DFT results

[PBEsol] GaAlBN3 [P3m1], at 5 gigapascals: theoretical VBM–CBM gap = 2.72 eV